{"formula": "aluminum at the [1-10] tilt Σ11 (332) symmetric coincidence-site-lattice grain boundary in FCC Cu", "case": "one solute per 1.20 nm² of boundary area", "xc": "r2SCAN meta-GGA", "remark": "not checked against measurements", "free surface segregation energy E_seg (bulk Cu substitutional reference, most stable site on either fracture surface, exothermic negative) [eV]": -0.17}
{"formula": "Sn at the coincidence heterointerface formed by Ta-terminated trigonal Ta2N(0001) and Cu(111)", "case": "area per solute 0.72 nm², supercell with 13:9 surface cells, rotation angle 13.9°, in-plane strains in Ta2N of -1.2% and -1.2%", "xc": "r2SCAN meta-GGA", "remark": "not checked against measurements; an idealized interface, with no sites tried inside the Ta2N; the conductor would break within itself first", "free-surface segregation energy of a solute from a substitutional site in bulk Cu to the Ta2N fracture surface (negative if bound) [eV]": -1.61}
{"formula": "In at the coincidence interface of Cu(111) with Ta-terminated rock-salt TaN(111)", "case": "one solute atom per 0.72 nm², matched at 13:9 surface cells, rotated by 13.9°, TaN strained by -2.3% and -2.3%", "xc": "r2SCAN meta-GGA", "remark": "not checked against measurements; an idealized interface, with no sites tried inside the TaN; the partner has distorted; the conductor would break within itself first", "solute segregation energy to the free Cu fracture surface relative to a substitutional site in bulk Cu (negative if bound) [eV]": -1.24}
{"formula": "Ta at the Cu/β-Si3N4 coincidence phase boundary, (111) plane of Cu against (0001) plane of β-Si3N4", "case": "area per solute 0.50 nm², supercell with 9:1 surface cells, rotation angle 0°, in-plane strains in Si3N4 of -0.3% and -0.3%", "xc": "r2SCAN meta-GGA", "remark": "not checked against measurements; an idealized interface, with no sites tried inside the Si3N4; the fracture surfaces are metastable; the conductor would break within itself first", "solute segregation energy to the free Cu fracture surface relative to a substitutional site in bulk Cu (negative if bound) [eV]": 0.00}
{"formula": "Ti at the Cu(111)/3C-SiC(111) coincidence interface with Si-terminated SiC", "case": "area per solute 0.72 nm², supercell with 13:9 surface cells, rotation angle 13.9°, in-plane strains in SiC of -1.4% and -1.4%", "xc": "r2SCAN meta-GGA", "remark": "not checked against measurements; an idealized interface, with no sites tried inside the SiC; the conductor would break within itself first; includes a transfer of charge that parted faces wouldn't have", "free-surface segregation energy of a solute from a substitutional site in bulk Cu to the SiC fracture surface (negative if bound) [eV]": -0.31}
{"formula": "gold at the coincidence-lattice interface of copper (111) with the nitrogen-terminated (111) face of TiN", "case": "area per solute 0.66 nm², supercell with 4:3 surface cells, rotation angle 30°, in-plane strains in TiN of -2.4% and -2.4%", "xc": "r2SCAN meta-GGA", "remark": "not checked against measurements; an idealized interface, with no sites tried inside the TiN", "solute segregation energy to the free Cu fracture surface relative to a substitutional site in bulk Cu (negative if bound) [eV]": -0.63}
{"formula": "S at the coincidence-site interface formed by Cu(111) and wurtzite-type AlN(000-1) with N termination", "case": "area per solute 0.72 nm², supercell with 13:9 surface cells, rotation angle 13.9°, in-plane strains in AlN of -2.2% and -2.2%", "xc": "r2SCAN meta-GGA", "remark": "not checked against measurements; an idealized interface, with no sites tried inside the AlN; the fracture surfaces are metastable; the conductor would break within itself first; includes a transfer of charge that parted faces wouldn't have", "free-surface segregation energy of a solute from a substitutional site in bulk Cu to the AlN fracture surface (negative if bound) [eV]": -2.29}
{"formula": "Ru at the Cu(111)/α-Al2O3(0001) coincidence interface with Al-terminated α-Al2O3", "case": "area per solute 0.72 nm², supercell with 13:4 surface cells, rotation angle 13.9°, in-plane strains in Al2O3 of -4.2% and -4.2%", "xc": "r2SCAN meta-GGA", "remark": "not checked against measurements; an idealized interface, with no sites tried inside the Al2O3; the cell's two interfaces act on each other across the thin layer; the fracture surfaces are metastable", "solute segregation energy to the free Cu fracture surface relative to a substitutional site in bulk Cu (negative if bound) [eV]": -0.25}